{"formula": "ZrFe4Al8", "sg": "I4/mmm", "xc": "DFT-r2SCAN", "atomic volume [Å³/atom]": 14.1}
{"formula": "monoclinic Cl1 Pd1 Te1", "sg": "C2/m", "xc": "r²SCAN+rVV10", "net magnetization [μB/atom]": 0.00}
{"formula": "cubic Al1 F6 Rb3", "sg": "Fm-3m", "xc": "DFT-HSE06", "calculated E_g [eV]": 8.49}
{"formula": "tetragonal Bi3 Cs1 Mg4", "sg": "P4/mmm", "xc": "HSEsol", "calculated lowest direct bandgap [eV]": 1.25, "density [g/cm3]": 5.42, "energy above the convex hull of competing phases [meV atom⁻¹]": -47}